At the HSE06+D3 level, a two-dimensional crystal of silicon phosphide (R3m, No. 160) (4 layers) shows a valence band maximum below the vacuum level of 5.64 eV.

According to BEEF-vdW, the (1 0 0) surface of AsIn3SSe2 (Pmn21, No. 31) (10.3 Å film) has a valence band maximum below the vacuum level of 5.64 eV.

According to r²SCAN, the (1 1 0) surface of LaTe3Zr (C2/m, No. 12) (7.8 Å film) has a valence band maximum below the vacuum level of 4.58 eV.

According to HSE06, the (11-20) surface of titanium monoselenide (P-6m2, No. 187) (6.7 Å film) has a valence band maximum below the vacuum level of 3.86 eV.